Computed values

r2SCAN run on Rh self-diffusion along the coincidence interface of Rh(111) with Ti(0001), near-coincidence match 16:13, rotated through 13.9°, Ti layer strained in plane by 1.6% and 1.6% (remark: this method missed its lab check; an idealized interface; metastable, as the host can rebuild around the defect; a lower path may exist) finished: Q ∥ [-101] (incl. any defect formation) = 3.09 eV, Q ∥ [1-21] (incl. any defect formation) = 3.09 eV
r2SCAN run on S diffusion along the coincidence interface of Cu(111) with β-Si3N4(0001), commensurate 9:1 interface supercell, rotated 0°, Si3N4 strained -0.3%/-0.3% (remark: this method missed its lab check; an idealized interface; may depend on the cell's width) finished: Q ∥ [-101] (incl. any defect formation) = 1.50 eV, Q ∥ [1-21] (incl. any defect formation) = 1.50 eV, minimum activation energy over directions, referenced to bulk diffusion = 0.03 eV, ΔQ + E_seg for the direction of lowest activation energy, with ΔQ = Q_gb − Q_bulk = -0.92 eV